Simulation summary

Compound  Space group  System  Method  Remark  E$_{m}$ in the (001) plane (w/o ZPE) [eV]  ZPE-corrected (001) in-plane migration barrier (ZPE from r2SCAN) [eV]
TiB$_{2}$  P6/mmm, #191  migration of the C interstitial  RPBE on rescaled r2SCAN geometries  not checked against measurements; one hop wasn't confirmed by a DFT saddle, so a barrier may be higher; reaching this path from the most stable site may cost more  0.11  0.05
TiTaN$_{2}$  I4$_{1}$/amd, #141  migration of the F interstitial  PBEsol on rescaled r2SCAN geometries  not checked against measurements; the real crystal is probably full of vacancies, unlike this ideal one  0.87  0.86